According to r²SCAN+rVV10, a polar o-phase (Pca21) Hf0.5Zr0.5O2 (110) film with 8 layers of metal ions and vacuum on both sides (polar axis c, Hf and Zr in alternate planes, with 1 × (O added as a peroxide) on each face per 37 Å² cell) (remark: not checked against measurements) has a layer-averaged bond length for cation layer 1 (layer 1 outermost, both faces averaged) of 2.107 angstrom, a layer-averaged bond length for cation layer 2 (layer 1 outermost, both faces averaged) of 2.121 angstrom, a layer-averaged bond length for cation layer 3 (layer 1 outermost, both faces averaged) of 2.137 angstrom and a layer-averaged bond length for cation layer 4 (layer 1 outermost, both faces averaged) of 2.136 angstrom.

At the r²SCAN+rVV10 level, a free-standing (100) film of 2 cation layers cut from α-PbO2-type (Pbcn) GeO2 (indexed on a 4.3 × 5.3 × 4.8 Å cell, bare) (remark: not checked against measurements; the film left that phase as it relaxed, and what it became depends on the search) shows a layer-averaged bond length for cation layer 1 (layer 1 outermost, both faces averaged) of 1.801 angstrom.